At the transition-state theory on RPBE with PBEsol's prefactor level, a lone Ru adatom at a B step of Ru(0001) whose edge carries Si in every third site, the step having a triangular microfacet (remark: the same calculation in r2SCAN+rVV10 missed its lab check on barriers; functionals disagree on its spin; the added element's arrangement is assumed) shows a per-path rate constant for hopping along the foot of the step at 25 °C of 40 s⁻¹, a per-path rate constant for hopping along the foot of the step at 100 °C of 5400 s⁻¹, a per-path rate constant for hopping along the foot of the step at 250 °C of 1.5e+06 s⁻¹ and a per-path rate constant for hopping along the foot of the step at 400 °C of 3.2e+07 s⁻¹.
According to transition-state theory on RPBE with r2SCAN+rVV10's prefactor, a single Cu adatom at a close-packed step on Cu(100) with 50% Sn in the edge row, at every other site (remark: the same calculation in r2SCAN+rVV10 missed its lab check on barriers; the adatom is metastable, as it's lower once it enters or rearranges the surface; the added element's arrangement is assumed) has a per-path rate constant for hopping along the foot of the step at 25 °C of 7.4e+06 s⁻¹, a per-path rate constant for hopping along the foot of the step at 100 °C of 1e+08 s⁻¹, a per-path rate constant for hopping along the foot of the step at 250 °C of 2e+09 s⁻¹ and a per-path rate constant for hopping along the foot of the step at 400 °C of 1e+10 s⁻¹.
At the transition-state theory on PBEsol level, a single molybdenum adatom at an A-type step, with its square microfacet, on Rh(111) (remark: the same calculation in r2SCAN+rVV10 missed its lab check on barriers; the adatom is metastable, as it's lower once it enters or rearranges the surface) shows a per-path rate constant for hopping along the foot of the step at 25 °C of 0.014 s⁻¹, a per-path rate constant for hopping along the foot of the step at 100 °C of 11 s⁻¹, a per-path rate constant for hopping along the foot of the step at 250 °C of 23000 s⁻¹ and a per-path rate constant for hopping along the foot of the step at 400 °C of 1.6e+06 s⁻¹.
According to transition-state theory on PBEsol with r2SCAN+rVV10's prefactor, a single Mo adatom at a close-packed step on the Ir(100) surface (remark: the same calculation in r2SCAN+rVV10 missed its lab check on barriers) has a per-path rate constant for hopping along the foot of the step at 25 °C of 1e-07 s⁻¹, a per-path rate constant for hopping along the foot of the step at 100 °C of 0.0010 s⁻¹, a per-path rate constant for hopping along the foot of the step at 250 °C of 35 s⁻¹ and a per-path rate constant for hopping along the foot of the step at 400 °C of 12000 s⁻¹.